Computed values

* IrSm3O7 [Pm]: r2SCAN meta-GGA separation of the two highest valence bands in the VBM spin channel 0.35 eV
* TaLiSiO5 [P21/c]: r²SCAN shifted to the HSE06 gap energy at which direct absorption first reaches 1 per micrometre 5.89 eV, computed absorption onset relative to the band gap 0.36 eV, energy at which direct absorption first reaches 10 per micrometre 6.11 eV, direct optical absorption coefficient α at λ = 589 nm 0.00 per μm, limiting efficiency of a 0.5-micrometre-thick solar cell based on the direct absorption spectrum 0.0 %
* Au4Mg3Y [P4/mmm]: r2SCAN meta-GGA EFG Vzz (Y) -1.56 ×10²¹ V/m², electric field gradient asymmetry η at the yttrium nucleus 0.00
* Rh3B [Cmcm]: r2SCAN meta-GGA average Rh Bader charge -0.08 e, average B Bader charge 0.23 e
* CoNiSe2 [P-4m2]: r²SCAN + SOC MAE density -1.89 MJ/m³, anisotropy energy E_ani -0.86 meV per magnetic atom
* Cu2Ag2F7 [Cm]: r²SCAN+U atomic volume 14 Å^3/atom
* ZnLa7Cl12 [R-3]: r²SCAN+rVV10 E_f -2.3 eV atom⁻¹
* CuC10N2H8Br4 [P-1]: r²SCAN+rVV10 NN H–C separation 1.08 Å, NN N–C separation 1.33 Å, NN C–Br separation 1.89 Å, NN N–Cu separation 1.96 Å, NN Cu–Br separation 2.44 Å